First-principles data

According to RPBE-D3//r2SCAN+rVV10, O2 adsorbed on hydroxylated bixbyite In2O3(111) with 3.4 × 10¹⁴ bridging OH per cm² (coverage 0.56 per nm², intact) (remark: not checked against measurements) has an adsorption energy (negative if bound) of -0.14 eV.
At the rev-vdW-DF2 level, Zn(C2H5)2 adsorbed on Mo(110) precovered with 3.6 C2H5 per nm² (1.12 nm² cell) (remark: this method missed its lab check on clean surfaces; the layer rearranges into a higher form than its reference, and a lower one may exist; an adsorbed state may be short-lived) shows an adsorption energy (negative if bound) of -1.20 eV.